DFT results

- bilayer-stepped 4H-SiC(0001), otherwise H-saturated, reaction SiH2Cl2(g) → SiHCl2* + H* (dissociative adsorption) at two neighbouring atoms of a step's edge (bare C and bare C), slab model with a 2.62 nm² lateral cell: transition-state theory on ωB97M-V//r2SCAN+rVV10 (remark: r2SCAN+rVV10 missed its lab check on barriers; a spin crossing wasn't calculated) log10 of the number of barrier crossings per second per free site from the gas at 1 Torr, 1100 °C 2.6, log10 of the number of barrier crossings per second per free site from the gas at 1 Torr, 1350 °C 2.7, log10 of the number of barrier crossings per second per free site from the gas at 1 Torr, 1600 °C 2.8, log10 of the rate coefficient in s⁻¹ for crossing the barrier out of the adsorbed state at 1100 °C 11.4
- α-cristobalite SiO2(101) with single silanols (one OH per surface Si) at 4.9 per nm², reaction O-Si(SiCl3)Cl2* + H → O-Si(SiCl3)Cl* + HCl (ligand's removal by a hydrogen atom; following O-H* + Si2Cl6 → O-Si(SiCl3)Cl2* + HCl; the grafted Si is bonded to one O of the surface; SiCl3 = trichlorosilyl), slab model with a 1.63 nm² lateral cell: transition-state theory on rev-vdW-DF2//r2SCAN+rVV10 (remark: not checked against measurements) log10 of the number of barrier crossings per second per free site from the gas at 1 Torr, 100 °C 1.1, log10 of the number of barrier crossings per second per free site from the gas at 1 Torr, 200 °C 2.0, log10 of the number of barrier crossings per second per free site from the gas at 1 Torr, 300 °C 2.6, log10 of the number of barrier crossings per second per free site from the gas at 1 Torr, 400 °C 3.1
- H-covered Si(001)-2×1, reaction SnH4(g) + H* → SnH3* + H2(g) (exchange with a surface group; the two bonds swap partners) at a surface Ge atom next to Ge, 2.36 nm² cell: transition-state theory on ωB97M-V//r2SCAN+rVV10 (remark: not checked against measurements) log10 of the number of barrier crossings per second per free site from the gas at 1 Torr, 400 °C -11.7, log10 of the number of barrier crossings per second per free site from the gas at 1 Torr, 600 °C -8.2, log10 of the number of barrier crossings per second per free site from the gas at 1 Torr, 800 °C -6.0, log10 of the number of barrier crossings per second per free site from the gas at 1 Torr, 1000 °C -4.5, log10 of the rate coefficient in s⁻¹ for crossing the barrier out of the adsorbed state at 400 °C -4.1, log10 of the rate coefficient in s⁻¹ for crossing the barrier out of the adsorbed state at 600 °C -0.4
- Si(001)-(2×1)-Cl surface with SB steps (rebonded), reaction H(g) + Cl* → HCl(g) (abstraction by a radical) at a surface Si atom that is rebonded to a step, slab model with a 4.73 nm² lateral cell: transition-state theory on HSE06-D3(BJ)//r2SCAN+rVV10 with a CCSD(T) cluster correction (remark: r2SCAN+rVV10 missed its lab check on barriers) log10 of the number of barrier crossings per second per free site from the gas at 1 Torr, 400 °C 2.1, log10 of the number of barrier crossings per second per free site from the gas at 1 Torr, 600 °C 3.0, log10 of the number of barrier crossings per second per free site from the gas at 1 Torr, 800 °C 3.6, log10 of the number of barrier crossings per second per free site from the gas at 1 Torr, 1000 °C 4.0
- Cl-covered Ge(111), reaction SiH2Cl2(g) + Cl* → H* + SiHCl3(g) (exchange with a surface group; the two bonds swap partners) at a surface Ge atom, 1.25 nm² cell: transition-state theory on HSE06-D3(BJ)//r2SCAN+rVV10 with a CCSD(T) cluster correction (remark: not checked against measurements) log10 of the number of barrier crossings per second per free site from the gas at 1 Torr, 300 °C -16.2, log10 of the number of barrier crossings per second per free site from the gas at 1 Torr, 400 °C -13.6, log10 of the number of barrier crossings per second per free site from the gas at 1 Torr, 500 °C -11.6, log10 of the rate coefficient in s⁻¹ for crossing the barrier out of the adsorbed state at 300 °C -7.7, log10 of the rate coefficient in s⁻¹ for crossing the barrier out of the adsorbed state at 400 °C -4.8, log10 of the rate coefficient in s⁻¹ for crossing the barrier out of the adsorbed state at 500 °C -2.7